cubic Ga<sub>4</sub>MgCdO<sub>8</sub> [F-43m, cubic], biaxially strained by +2% in the (001) plane, cell otherwise fixed / PBEsol / electron band mass 0.22 m₀